Simulation summary

Calculations on an atomically thin sheet of InTe (bilayer, parallel stacking, Te over Te) with optB86b-vdW yield an E_vac − E_VBM of 5.35 eV.

With PBEsol, we obtain for Heusler Co2MnTi (Fm-3m) a DOS within ~0.4 eV of EF of 0.583 states/eV per atom, a spin polarization near EF of 46.32 % and a maximum local spin moment of 3.046 μ_B.

With r2SCAN, we obtain for ordered SnTe₀.₂₅Se₀.₂₅S₁.₅ (C2) (1/1 SL) (remark: doubtful) a hole conductivity effective mass (directional harmonic mean) of 2.139 m_0.

Calculations on an atomically thin sheet of InSe (bilayer, parallel stacking, Se over Se) with PBE+D3 yield an interlayer binding energy Eb of the two sheets of 0.179 J/m².

With PBEsol, we obtain for In₂AlAs₂Sb (P3m1) a ΔEf of -0.18 eV per atom.

Calculations on ordered Zr₀.₅Ti₀.₅Si₀.₅Ge₀.₅ (P2₁) (2/2 SL) with PW91 yield a DOS within ~0.4 eV of EF of 0.401 states/eV per atom.

With PBEsol, we obtain for Fe₂CoRhN (P4/mmm) (1/1 SL) a DOS within ~0.4 eV of EF of 1.012 states/eV per atom, a spin polarization near EF of -32.34 % and a maximum local spin moment of 2.359 μ_B.

With PET-OMAD-S+D3(BJ) (machine-learned potential), we obtain for an atomically thin sheet of CdCl₂ (bilayer, parallel stacking, Cl above subsurface Cl) an interlayer binding energy Eb of the two sheets of 0.262 J/m².

Calculations on In₂AlSb₃ (P3m1) with PBE yield an atomic volume of 34.3 Å³/atom.

Calculations on a sheet of HfSeTe (two layers, turned 180°, Te over Te) with PBE+D3(BJ) (remark: doubtful) yield a work function φ of 4.82 eV.

With rVV10, we obtain for an atomically thin sheet of NbS₂ (bilayer, parallel stacking, S over S) a work function φ of 5.50 eV.

Calculations on a sheet of MoTe2 (two layers, turned 180°, Te over a hollow) with optB86b-vdW yield a calculated energy gap of 1.07 eV.